Calculated properties

bilayer MoS₂ (0° twist, sliding from AbA BcB to AbA CaC), registry given bottom first, anions in caps; optB86b-vdW (remark: not checked against measurements); ideal interlayer shear strength 495 MPa
bilayer of GaSe-type GaInS2 (S-Ga-In-S from the bottom) sliding from AbbA BaaB to AbbA CbbC stacking, registry given bottom first, anions in caps; LDA (remark: not checked against measurements); peak interlayer shear stress (out of AbbA BaaB stacking) 305 MPa